{"compound": "RhTa4Zr4", "space_group": "I4/mmm, #139", "method": "r²SCAN+SOC", "density of states within about 0.4 eV of the Fermi energy [states/eV per atom]": 1.203, "mixing energy relative to Zr8Rh and Ta8Rh in the I4/mmm structure [meV per atom]": 186.8}
{"compound": "N2Se2Sr5", "space_group": "C2/m, #12", "method": "PBEsol", "cell volume per atom [Å³ per atom]": 26}
{"compound": "CuPd4Sn", "space_group": "C2/m, #12", "method": "PBEsol", "density of states within about 0.2 eV of the Fermi energy [states/eV per atom]": 0.426, "Voigt–Reuss–Hill shear modulus [GPa]": 40.25, "Hill Young's modulus EH [GPa]": 112.3, "Poisson's ratio from the Hill-averaged bulk and shear moduli": 0.395, "longitudinal wave velocity of the polycrystalline aggregate [km/s]": 4.534, "polycrystalline transverse sound velocity [km/s]": 1.887}
{"compound": "CaCu4La2Si4", "space_group": "Immm, #71", "system": "neutral missing lanthanum atom, 33-atom cell", "method": "r²SCAN+SOC", "density of states within about 0.4 eV of the Fermi energy [states/eV per atom]": 0.447}
{"compound": "Cu2PdSn2", "space_group": "P-6m2, #187", "system": "(11-20) surface, 6.6 Å film", "method": "SOGGA", "computed Eg [eV]": 0.0}
{"compound": "Co4Fe2NiPd3", "space_group": "P1, #1", "method": "EAM (force field)", "polycrystalline transverse sound velocity [km/s]": 2.268, "θD from the mean sound velocity [K]": 328.1}
{"compound": "Si2Ti2W", "system": "thin (101)-oriented layer, about 11 Å thick (on the ordered crystal's own axes)", "method": "HSE06", "work function φ [eV]": 4.0}
{"compound": "Fe4PdPt5", "space_group": "P4/mmm, #123", "system": "nickel atom occupying an iron lattice site (site 2 of 2), 12.5% Ni", "method": "MS-B86bl", "density of states within about 0.4 eV of the Fermi energy [states/eV per atom]": 0.786, "spin polarisation of the electronic states near the Fermi level [%]": -31.12, "total magnetic moment per cell [μ_B]": 26.91, "highest spin magnetic moment among all atomic sites [μ_B]": 3.352}